DFT results

Task: estimate the PBEsol result for the band of the symmetric Sn-H stretch of SnH3 bonded to Si (one mode per cell) at the reacting site after the step SnH4(g) → SnH3* + H* (at two bonded surface atoms (bare Si and bare Si)) on H/Si(110) (H-capped everywhere but the reacting site) (supercell cross-section 1.3 nm²) (remark: the product may have lower forms).
Answer: mean length of the stretching bonds 1.720 Å

Task: estimate the HSE06 result for the vanadium interstitial in baddeleyite (ZrO₂) (ground-state configuration along the migration path) (remark: a rival form or path lies close; the supercell may bias an open shell's anisotropy; not checked against measurements).
Answer: lowest principal value of the elastic dipole (positive if it expands the crystal) (charge +2, Fermi level at the valence band top) -4.2 eV, middle principal value of the elastic dipole (positive if it expands the crystal) (charge +2, Fermi level at the valence band top) 12.1 eV and highest principal value of the elastic dipole (positive if it expands the crystal) (charge +2, Fermi level at the valence band top) 18.9 eV

Task: estimate the HSE06 result for the Niᵢ defect in α-Ga₂O₃ (space group R3̄c) (q = +2, 2 unpaired spins).
Answer: on-site force constant of Ni (softest direction) 18.0 eV/Å², on-site force constant of Ni (intermediate direction) 18.0 eV/Å² and on-site force constant of Ni (stiffest direction) 25.4 eV/Å²

Task: estimate the BEEF-vdW + harmonic transition-state theory on rescaled rev-vdW-DF2 geometries and vibrations result for N migration toward the Al/Ni-terminated (110) face of NiAl from just beneath it (subsurface (up to 2.15 Å deep) → surface, most stable site of each, for the weakest-bound N at 5.7 atoms/nm² (4/cell), others still adsorbed) (remark: not checked against measurements).
Answer: log10 of the rate constant in s⁻¹ (200 °C) 3.0, log10 of the rate constant in s⁻¹ (300 °C) 4.7 and log10 of the rate constant in s⁻¹ (400 °C) 6.0

Task: estimate the HSE06-D3(BJ)//r2SCAN+rVV10 result for the reaction O-H* + TiCl4 → O-TiCl3* + HCl (first ligand exchange) on hydroxylated monoclinic-phase HfO₂(1̄11) at 2.3 terminal OH, 2.3 bridging OH and 2.3 H₂O per nm² (slab area 1.31 nm² per cell).
Answer: theoretical gap of the thin slab with its surface states (before the step) 5.85 eV, highest occupied level of the slab (before the step, relative to vacuum) -7.28 eV and lowest unoccupied level of the slab (before the step, relative to vacuum) -1.43 eV

Q: What does PBEsol + non-self-consistent spin-orbit coupling on rescaled r2SCAN geometries give for a free-standing 0.88 nm thick (110) film of Os2Al3 (space group I4/mmm) (4 atomic layers, 300 K, current along [1-10]) (remark: not checked against measurements)?
A: The ballistic conductance per width is 6.26 G₀/nm, the ballistic conductance per cross-sectional area is 0.552 ×10¹⁵ S/m², the ratio to the bulk's ballistic conductance per area is 0.996 and the ratio to the bulk's conductivity (at the same constant relaxation time) is 0.474.

Q: What does HSE06 on r2SCAN geometries give for a Ga atom (bonded to 4 O; 3.21 Å from the defect) at an O vacancy (charge +2; the missing O was bonded to 1 Ga and 3 Zn; nearest metals Zn at 2.2 Å, Ga at 2.2 Å, Zn at 2.2 Å, Zn at 2.6 Å and Ga at 3.2 Å) in amorphous oxide with a metal composition of In:Ga:Zn = 2:1:3 (remark: such values missed their lab check; a learned potential made the glass; includes a lasting rearrangement of the glass; the sign means little, as η is near 1)?
A: The quadrupole coupling C_Q of ⁷¹Ga is -9.3 MHz.

Q: What does r²SCAN give for an O atom (bonded to 4 Zn; 3.47 Å from the defect) at interstitial H (charge +1; as a hydroxyl; nearest metals Zn at 2.3 Å, Zn at 2.3 Å, Zn at 2.4 Å, Zn at 2.6 Å and Zn at 2.9 Å) in amorphous gallium-zinc oxide (1:5 Ga:Zn) (remark: such values missed their lab check; a learned potential made the glass)?
A: The quadrupole coupling C_Q of ¹⁷O is -2.61 MHz and the field-gradient asymmetry η is 0.12.

Q: What does harmonic transition-state theory on RPBE//rev-vdW-DF2 give for the reaction Al(C2H5)* → Al* + C2H5* on Al-terminated Al3Ti(110) precovered with 10.7 C per nm² (1.4 nm² cell) (remark: the surface itself rearranges; the layer rearranges into a lower form than its reference; the layer has a lower arrangement that the search missed; may include a further rebuilding of the surface)?
A: The log10 of the backward rate constant in s⁻¹ (300 °C, per site at unit coverages) is 5.2.

Task: estimate the r2SCAN + one-dimensional multiphonon theory with HSE06 coupling result for the v_Te defect in zinc telluride ZnTe (total magnetic moment 1 μB for q = +1 and 0 μB for q = 0) (remark: one charge is never the lowest (negative U); one vibration describes it poorly; from an extrapolated curve; such values missed their lab check badly, and real capture can be far faster).
Answer: direct multiphonon capture cross-section at 300 K (hole capture at charge 0) 8.2e-17 cm²

Task: estimate the optB88-vdW//rev-vdW-DF2 result for SiCl₄ adsorbed on Si-terminated PtSi(011) (b < a < c) precovered with 10.1 Pt nm⁻² (cell cross-section 1.58 nm^2) (remark: the same calculation in rev-vdW-DF2 missed its lab check on clean surfaces).
Answer: adsorption energy (negative if bound) -0.74 eV

Task: estimate the HSE06 ΔSCF result for a Ga atom (bonded to 1 H at 1.86 Å and 4 N at 1.97 to 2.02 Å; bonded to the added H; 5.8 Å into the Al0.25Ga0.75N from the interface at the metal face (0001) of Al0.25Ga0.75N) at interstitial H (charge -1; 5.1 Å into the Al0.25Ga0.75N from the interface at the metal face (0001) of Al0.25Ga0.75N) in a stack of polar-oriented Al₀.₂₅Ga₀.₇₅N with Si₃N₄ overlayers (remark: atoms' shifts narrowly missed their lab check; one small model of the interface).
Answer: core-level Ga 2p binding-energy shift (relative to the same atom without the defect) -0.71 eV

Task: estimate the TASK on r2SCAN geometries result for InAlP2 (P-4m2) with Mg on 6.25% of the In sites (6.8×10²⁰ cm⁻³) (ordered alloy, periodic array of neutral dopants, at the undoped r2SCAN lattice, no spin-orbit coupling) (remark: not checked against measurements).
Answer: Fermi level below the valence band edge (undoped host with as many holes in jellium) 0.218 eV

Q: What does PBEsol on HSE06 geometries give for a nearest-neighbor Zn_Ga–B_Ga pair in gallium nitride GaN (charge 0, spin 1/2, about C1 symmetry, nucleus: Ga with 4 N at 1.94 to 1.96 Å, 3.5 Å from the atom with the most spin) (remark: the isotropic part lacks core polarization)?
A: The isotropic ⁶⁹Ga hyperfine coupling a is -16.5 MHz and the axial ⁶⁹Ga hyperfine coupling b (A∥ = a + 2b) is 0.55 MHz.

Q: What does r²SCAN give for an extra B atom in amorphous MoN (relaxed from the largest voids, mean over sites) (remark: this method missed its lab check; a learned potential made the glass; single hops understate the barrier to diffusion)?
A: The barrier of the easiest single hop is 1.17 eV and the solution energy at the easiest hop's saddle (against bulk B) is 0.83 eV.

Q: What does r2SCAN+rVV10 give for the etch step (*O)SiF3 + HCl(g) → *OH + SiClF3(g) (HCl breaking the last Si-O back bond; once the site has reacted with 2 HF) on non-crystalline SiO₂ with free OH at an areal density of 1.4 nm⁻² (reaction site: Si, initial bonds to F: 1.56, 1.57 and 1.58 Å, to O: 1.59 Å, bond broken: 1.59 Å, cell area: 1.45 nm²) (remark: one patch of a glass that a learned potential made; one site of one small amorphous model; the surface is metastable, as it has a lower form)?
A: The length of the new O-H bond in the product is 0.96 Å.

Task: estimate the PBEsol result for grain-boundary diffusion of Nb in the bcc Mo Σ13 (431)[1̄11] symmetric tilt boundary (remark: the same calculation in r2SCAN missed its lab check).
Answer: segregation energy from its most stable site in bulk Mo (negative if bound) -0.28 eV

Task: estimate the r²SCAN result for S migration by the interstitial mechanism in 3C-SiC (space group F-43m) (path: the lowest for long-range travel, charge +2) (remark: not checked against measurements).
Answer: lowest principal value of the saddle's elastic dipole less the ground state's orientation average (positive if it expands the crystal) -14.6 eV, middle principal value of the saddle's elastic dipole less the ground state's orientation average (positive if it expands the crystal) -6.3 eV and highest principal value of the saddle's elastic dipole less the ground state's orientation average (positive if it expands the crystal) 9.2 eV

Q: What does ωB97M-V without VV10//ωB97X-D3(BJ) give for gaseous NbCl4(NEtMe) (name: tetrachloro(ethylmethylamido)niobium) (remark: not checked against measurements)?
A: The mean static electronic polarizability is 22.6 Å³.

Q: What does HSE06 give for a nearest-neighbor Mg_Al–Hf_Al pair in alpha-Al₂O₃ (most stable configuration of each charge state) (remark: the supercell may bias an open shell's anisotropy; not checked against measurements)?
A: The lowest principal value of the elastic dipole (positive if it expands the crystal) (charge -1, Fermi level at the valence band top) is 13.0 eV, the middle principal value of the elastic dipole (positive if it expands the crystal) (charge -1, Fermi level at the valence band top) is 33.3 eV and the highest principal value of the elastic dipole (positive if it expands the crystal) (charge -1, Fermi level at the valence band top) is 33.3 eV.

Task: estimate the r2SCAN-D4/SMD//B3LYP-D4 result for Si-O hydrolysis of SiF₃-OHf(OH)₃ (Hf silicate cluster) aided by H₃PO₄(aq) (3 additional explicit H₂O, etchant at 1 mol L⁻¹, alternative pathway (associative) rather than the lowest found) (remark: this method missed its lab check; rough, as a constrained structure stands in for a saddle; the metal has fewer neighbors than in many solids, so may react far more easily than its film; the metal may hold too few waters; forms with a further bridge, which can be much lower, were left out).
Answer: Gibbs energy barrier at 25 °C (largest rise from the reactants or any minimum reached first) 43.9 kJ/mol

Task: estimate the PBEsol result for a single Co adatom on Ta(110) with 0.25 ML Mn substituted into the top layer (remark: not checked against measurements; the adatom is partly embedded, or the surface buckles under it; functionals disagree on its spin; the clean slab's structure differs between functionals; the added element's arrangement is assumed).
Answer: hopping diffusion barrier in the easiest direction 1.095 eV and barrier for exchange with a surface atom 0.277 eV

Task: estimate the transition-state theory on HSE06-D3(BJ)//r2SCAN+rVV10 result for the reaction H2S(g) → SH* + H* (dissociative adsorption; SH goes to the Ga atom and H to the P atom) at two bonded surface atoms (bare Ga and bare P) on clean (110) GaP (slab area 1.25 nm² per cell) (remark: r2SCAN+rVV10 missed its lab check on barriers).
Answer: log10 of the rate of crossing the barrier in s⁻¹ (from the gas at 1 Torr, per free site, 400 °C) 3.0, log10 of the rate of crossing the barrier in s⁻¹ (from the gas at 1 Torr, per free site, 550 °C) 3.0, log10 of the rate of crossing the barrier in s⁻¹ (from the gas at 1 Torr, per free site, 700 °C) 2.9, log10 of the rate constant of crossing the barrier in s⁻¹ (from the adsorbed state, 400 °C) 6.4, log10 of the rate constant of crossing the barrier in s⁻¹ (from the adsorbed state, 550 °C) 7.6 and log10 of the rate constant of crossing the barrier in s⁻¹ (from the adsorbed state, 700 °C) 8.5

Q: What does r2SCAN+rVV10 give for the reaction Hf-O + H2S → Hf-SH + H-O of one molecule with one Hf-O bond in non-crystalline HfSiO₄ (for one 2.07 Å Hf–O linkage taken as typical, its attacked Hf having 6 bonds to O and its outgoing O having 1 to Si and 2 to Hf, at 100° and 141° to the linkage) (remark: this method missed its lab check on reaction energies; a learned potential made the glass; other bonds change too; the search is unsure in glasses with a metal; the attacked bond doesn't fully break)?
A: The free energy of reaction (each gas at 1 bar, 25 °C) is 1.48 eV, the free energy of reaction (each gas at 1 bar, 400 °C) is 2.17 eV and the free energy of reaction (each gas at 1 bar, 900 °C) is 3.05 eV.